Simulation summary

formula; space group; system; method; remark; surface energy [J/m²]
Ca3Al2Si6; P-3m1; (11-20) surface; r2SCAN; -; 0.79
CaThAsI₃ (001) surface; P2₁/m, #11; -; r2SCAN+rVV10; -; 0.11
InCl; Cmcm; (111) surface; r2SCAN+rVV10; -; 0.21
L21 Pd₂ZrAl (111) surface; -; -; r2SCAN; -; 1.68
CaCuAs (101̄3) surface; P6₃/mmc, #194; -; r2SCAN+rVV10; -; 1.18
WIr₃ (221) surface; Pm3̄m, #221; -; PBE; -; 2.72
Ti2W; I4/mmm; (001) surface; PBE; -; 1.41
Ca2ZnSi2O7; P-421m; (111) surface; r2SCAN; -; 1.15
LiAgO₂ (110) surface; I4₁22, #98; terminated at a different atomic plane; r2SCAN+rVV10; may be polar; 1.56
ThRu3B2; P6/mmm; (10-10) surface; r2SCAN+rVV10; -; 2.65
Li₂MgPt (100) surface; Fm3̄m, #225; -; PBE; -; 0.73
Rb2Cd2O3; P21/c; (10-2) surface; r2SCAN+rVV10; -; 0.61
SrRe2P2; I4/mmm; (001) surface, another cut; r2SCAN; -; 1.01
CsSrY₂Te₄ (0001) surface; R3̄m, #166; -; PBE; -; 0.27
RaAuBi; P-6m2; (11-22) surface; r2SCAN+rVV10; -; 0.59
antifluorite diiridium phosphide (210) surface; -; -; PBE; -; 1.86
BaYGa₄ (101̄3) surface; P6/mmm, #191; -; PBE; -; 0.76
NaCl-type zirconium monoarsenide (100) surface; -; -; r2SCAN+rVV10; -; 0.86
Au2InGa2Pb; R3m; (0001) surface; r2SCAN+rVV10; -; 0.54
ThNi₂H₂ (0001) surface; P6/mmm, #191; non-spin-polarized; r2SCAN+rVV10; -; 1.83
Ti4MoSiSb2; I4/mcm; (100) surface; r2SCAN; -; 1.56
hcp scandium (101̄0) surface; -; -; PBE; -; 1.20
TbCo₂Si₂ (116) surface; I4/mmm, #139; non-spin-polarized; r2SCAN; -; 2.03
MgZn2-type YTc₂ (0001) surface; -; -; PBE; -; 1.76